Simulation summary

CaSr3S4 [P4/mmm, No. 123], +1.5% biaxial strain in the (100) plane by CHGNet 0.3.0 (machine-learned potential) => volume 27 Å³/atom
LiScIrSb [F-43m, No. 216] by vdW-DF3-opt1 => volume 16 Å³/atom